Computed values

According to rev-vdW-DF2, PH2 adsorbed on Si-terminated CoSi2(111) has a net QTAIM charge on the adsorbate of -0.35 e, a change in work function due to adsorption of one adsorbate per 1.12 nm² of -0.49 eV and a highest-frequency harmonic mode of the adsorbate of 2344 cm-1.

According to ωB97X-D3(BJ), gaseous Nb(OH)2 (name: dihydroxoniobium) has an energy of zero-point vibrations of 0.700 eV, a lowest harmonic wavenumber ν̃_min of 43 cm-1 and a largest harmonic wavenumber of 4009 cm-1.

At the r2SCAN+rVV10 level, isolated Bi atom on defective free-standing ML 1T-ZrS2 (one V_S, upper S sublayer) (initial adsorption site, atom arriving from below) shows a Bader effective charge of Bi, positive for electron loss of -0.40 e, a Hirshfeld spin moment of Bi of 0.52 μB, a total spin moment M_tot of 1 μB and a shortest Bi–Zr interatomic distance of 3.06 Å.

According to r2SCAN, interstitial oxygen in amorphous indium gallium zinc oxide (In:Ga:Zn = 3:1:2) (in the -1 charge state, O bonding to Ga, Ga and Zn at 1.92, 1.96 and 2.00 Å, respectively) (remark: a learned potential made the glass) has a net atomic charge of that O from Bader analysis of -1.13 e.

According to ωB97M-V/SMD//B3LYP-D4 with no outer waters, the aqueous equilibrium [Cu(SO4)(H2O)3]⁻ + SO4²⁻ ⇌ [Cu(SO4)2]³⁻ + 3 H2O (ligand, in any protonation state: sulfate) (remark: this method missed its lab check; the method's mean absolute error on like measurements is 8.1 log units) has a log₁₀ K_bind (25 °C) of 4.8 and a standard Gibbs free energy of reaction at 25 °C of -27.2 kJ/mol.

According to r2SCAN + T-matrix and Boltzmann transport, Be on Si's site in 3C-SiC (F-43m) (charge -2, no free-carrier scattering, 1e20 defects/cm³) (remark: this method missed its lab check on dopants that give free carriers; the change in the bonds probably reaches beyond the atoms calculated) has an average phonon-defect scattering rate at 2 THz due to the mass difference only of 0.029 ns⁻¹, an average phonon-defect scattering rate at 3 THz due to the mass difference only of 0.15 ns⁻¹, an average phonon-defect scattering rate at 4 THz due to the mass difference only of 0.48 ns⁻¹, an average phonon-defect scattering rate at 6 THz due to the mass difference only of 2.5 ns⁻¹, an average phonon-defect scattering rate at 8 THz due to the mass difference only of 9.3 ns⁻¹ and an average phonon-defect scattering rate at 12 THz due to the mass difference only of 67 ns⁻¹.

According to CCSD(T)//ωB97X-D3(BJ), ion-pair production in the gas phase (e + BCl2(NSi2H6) → BCl(NSi2H6)⁺ + Cl⁻ + e) (remark: not checked against measurements) has an E_th (thermochemical, 0 K) of 7.78 eV.

According to r2SCAN+rVV10, the reaction Ru(acac)2(CO)2 → Ru(acac)(CO)2* + acac* (Ru(acac)2(CO)2 = bis(acetylacetonato)dicarbonylruthenium) on clean W(110) (1.48 nm² of surface per supercell) (remark: crowded by its periodic images; the saddle covers only part of the step) has a Bader charge on the reacting W atom in the transition state of 0.48 e and a Bader charge on the reacting Ru atom in the transition state of 0.59 e.